PaOS (P4/nmm): calculated and measured properties

Density. Calculations give 9.35 g/cm³ with r2SCAN and 9.41 g/cm³ with PBE. Experiment gives 9.44 g/cm³ (X-ray).